rhenium (Re) (P63/mmc), Co replacing Re at the I2 fault, (0001) plane, by RPBE on r2SCAN geometries (remark: not checked against measurements) => segregation energy at the site closest to the fault plane (negative = bound) 0.120 eV, E_seg at the most stable site near the fault, negative for binding -0.001 eV
interstitial oxygen in amorphous indium gallium zinc oxide (In:Ga:Zn = 2:3:1), average over sites by HSE06 (remark: a learned potential made the glass; not checked against measurements; it may sooner change its charge at most sites; a lower hop is often missed) => lowest single-hop barrier (charge 0, the O-O bond passes to another pair of O) 1.42 eV
amorphous-phase Ga2O3, O atom (bonded to 3 Ga; 3.15 Å from the defect) at an O vacancy with one H 2.6 Å away (charge -1; as H on metal; the missing O was bonded to 4 Ga; the metals nearest to the vacant site are Ga at 1.5 Å, Ga at 1.8 Å, Ga at 2.3 Å, Ga at 2.3 Å and Ga at 3.3 Å) by HSE06 on r2SCAN geometries (remark: such values missed their lab check; a learned potential made the glass; metals trap two of the electrons) => ¹⁷O quadrupole coupling constant (C_Q) 4.57 MHz
transition state for diffusion of N into the Si/Ti-terminated C54-TiSi2(131) surface, axes a < b < c, the most weakly bound atom of an adsorbed layer of 5.4 N atoms/nm² (4 per cell), with the others left on the surface, between its most stable site on the surface and that up to 2.15 Å deep by rev-vdW-DF2 => largest shift in a host atom's position caused by all nitrogen atoms in the cell 0.99 Å, N-induced host strain energy (supercell total for all N atoms) 2.01 eV
Hf solute at the Σ7(21-30)[0001] STGB in hcp Ru, one segregated atom for every 0.61 nm² of boundary by PBEsol (remark: only its sign in r2SCAN was checked against measurements; the host has moments that may be an artifact) => Rice-Wang strengthening energy per solute atom (positive = strengthening, negative = embrittling), solute in its most stable site on either fracture surface 0.15 eV
osmium (Os) (P63/mmc), Cd_Os center by r2SCAN => q_Bader(Cd) 0.40 e, Cd site moment, m(Cd) 0 μ_B, defect relaxation volume 4.2 Å^3, minimum Cd-Os distance 2.74 Å
lanthanum interstitial in amorphous GeO2, charge +3, Fermi level at the gap centre, ⟨lowest-energy site⟩ averaged over the simulation cells by PBEsol on r2SCAN geometries (remark: not checked against measurements; a learned potential made the glass) => dissolution energy relative to bulk La -5.32 eV, formation energy with μ_La set to the energy of an isolated La atom -10.06 eV
zinc-blende indium phosphide (F-43m), V_P–Si_In center, most stable geometry for each charge state by HSE06 (remark: a charge isn't stable at this strain) => Fermi level above EV at which the stable charge state changes between +1 and 0, for a hydrostatic volume change of +1.5% 0.781 eV, defect level (+1/0) above Ev with +2% biaxial strain in the (001) plane, in the energetically preferred orientation 0.641 eV
gas-phase dissociative ionization e⁻ + AsCl2(OiPr) → AsCl2 + OiPr⁺ (rearranged) + 2 e⁻ by PBE0-D3(BJ)//ωB97X-D3(BJ) (remark: not checked against measurements) => thermodynamic threshold (T = 0 K) 8.75 eV
amorphous hydrogenated silicon with 10 at.% hydrogen content (simulated as H12Si108), one Kr atom by transition-state theory on rev-vdW-DF2 on r2SCAN+rVV10 geometries (remark: not checked against measurements; a learned potential made the glass; uncertain by an order of magnitude or more; a real film may be far more permeable; in some cells a lower path may be missing) => log10 permeability in mol/(m s Pa) at 25 °C (dilute-gas limit, median of 5 cells) -89.9, log10 permeability in mol/(m s Pa) at 200 °C (dilute-gas limit, median of 5 cells) -62.0, log10 permeability in mol/(m s Pa) at 400 °C (dilute-gas limit, median of 5 cells) -47.9
reaction SiCl4* → SiCl3* + Cl* on Ni-terminated δ-Ni2Si(100) (axes b < a < c) precovered with 7.6 O per nm², slab cell with a surface area of 1.05 nm² by r2SCAN+rVV10//rev-vdW-DF2 (remark: the same calculation in rev-vdW-DF2 missed its lab check on clean surfaces' barriers; the layer has a lower arrangement that the search missed; the surface itself rearranges; counts from the reactant's rearranged layer; may include a further rebuilding of the surface; the clean surface's value is doubtful; it binds differently on the clean surface) => transition-state destabilization relative to the clean surface, both energies referenced to the gas (positive = less stable) 0.47 eV
HZO (HfZrO4) (Pc), Sc_Hf–C_O center, polar orthorhombic phase, Hf and Zr in alternate (001) planes, charge +1, at a 3-fold site of O, C1 symmetry, local vibrational mode: the only one, mainly a stretch of O-C by r2SCAN (remark: the structure may be metastable in r2SCAN; the ground state's spin is unsure) => proportion of the vibrational mode's kinetic energy localised on the carbon of the defect 0.60, mode kinetic energy fraction on O at 1.43 Å from the defect's C 0.35, mode kinetic energy fraction on O at 1.56 Å from the defect's C 0.03